{"formula": "ScHfAg(001) surface", "sg": "Pnma", "case": "12.0 Å film", "xc": "rMS-RPBEl", "calculated band gap [eV]": 0.0}
{"formula": "Zr2Nb", "sg": "P4/nmm", "xc": "PBEsol+DMFT", "largest lasting moment of a d shell in the paramagnet [μB]": 0.127, "largest instantaneous moment of a d shell [μB]": 1.750}
{"formula": "ordered ZnS0.6Se0.4", "sg": "Imm2", "xc": "GGA-PBEsol", "calculated band gap [eV]": 1.6}
{"formula": "Hf2TaRu", "sg": "P4/mmm", "xc": "PET-MAD-S 1.6 (machine-learned potential)", "shear modulus (Hill average) [GPa]": 76.64, "Young's modulus (Hill average) [GPa]": 196.2, "elastic constant C11 [GPa]": 258.8, "elastic constant C12 [GPa]": 111.6, "elastic constant C13 [GPa]": 102.5, "elastic constant C33 [GPa]": 200.6}
{"formula": "YAu", "case": "(100) film, about 11 Å thick, with Co for the outermost Au", "xc": "GGA-PBEsol", "calculated band gap [eV]": 0.0}
{"formula": "Ga4P2AsSb", "sg": "P2221", "case": "Ge substituting for P (site 1 of 2), 1 in 8", "xc": "DFT-LDA", "calculated gap between filled and empty levels [eV]": 0.000}
{"formula": "dizirconium carbide", "sg": "C2/m", "case": "carbon-site fluorine (F(C)), 1 in 12", "xc": "r2SCAN meta-GGA", "lattice constant a [Å]": 5.777, "lattice constant b [Å]": 3.337, "lattice constant c [Å]": 5.704, "mean distance from the doped site to its 6 nearest neighbours [Å]": 2.412, "change in volume per atom [%]": -0.496}
{"formula": "YSc2InN", "sg": "P2/m", "case": "scandium-site titanium (Ti(Sc)), 1 in 12", "xc": "GGA-PBEsol", "density of states within about 0.4 eV of the Fermi level [states/eV per atom]": 0.512}
{"formula": "Ta4V2C3", "sg": "P3m1", "case": "neutral vanadium vacancy (Vac(V)) (site 1 of 2), 36-atom cell, from the pure elements", "xc": "MS-B86bl", "remark": "doubtful: it includes the strain energy of another functional's geometry", "defect formation energy [eV]": 4.8}
{"formula": "Mg5Ni(110) surface", "sg": "P4/mmm", "case": "6.6 Å film", "xc": "GGA-PBEsol", "work function [eV]": 3.7}
{"formula": "Ca4Ag2Ga", "sg": "R-3m", "xc": "r2SCAN meta-GGA", "density of states within about 0.2 eV of the Fermi level [states/eV per atom]": 0.524}
{"formula": "Mn3FeCo4", "sg": "P4/mmm", "case": "neutral manganese antisite on the iron site (Mn(Fe)), 32-atom cell", "xc": "PBEsol+DMFT", "largest lasting moment of a d shell in the paramagnet [μB]": 3.296, "largest instantaneous moment of a d shell [μB]": 3.513}
{"formula": "HfMnIrRh", "sg": "F-43m", "xc": "DFT-LDA", "net moment [μB per atom]": 1.2}
{"formula": "TlGeI3(010) surface", "sg": "Pnma", "case": "6.5 Å film", "xc": "HSE06 hybrid DFT", "electron affinity [eV]": 3.6}
{"formula": "Sc2Rh5P2", "sg": "P4/mmm", "xc": "vdW-DF3-opt1", "density of states within about 0.4 eV of the Fermi level [states/eV per atom]": 0.528}
{"formula": "Ti3AuH3", "sg": "Pm-3n", "xc": "HSEsol", "density of states within about 0.4 eV of the Fermi level [states/eV per atom]": 0.236}